First-principles data

ScCu4P2 in R-3m, (11-20) surface, 9.8 Å film by MACE-MPA-0 (machine-learned potential) -> surface energy 1.01 J m-2
zinc indium selenide (ZnIn2Se4) in No. 156, two-dimensional structure, 2 monolayers by r2SCAN+D3(BJ) -> mean NN distance 2.551 Å, z_max − z_min of the atomic positions 23.08 Å, mean interlayer distance 13.09 Å